Calculated properties

A neutral Hg vacancy (site 3 of 3) in Hg3Zn5S8 [Pm] (32-atom cell) was studied in BEEF-vdW (remark: doubtful: the moment doesn't fit the electron count, so bands are partly filled on this k-mesh), where its total spin moment ms of the cell equals 1.116 μB and its highest spin moment of any atom equals 0.184 μB.
Within r2SCAN, a neutral rhodium-on-ruthenium antisite defect in Al3Rh2Ru [P4/mmm] (24 atoms per supercell) is found to have a mean radial displacement of the defect's first coordination shell (positive outward) of 0.017 Å and a largest host-atom relaxation distance of 0.020 Å.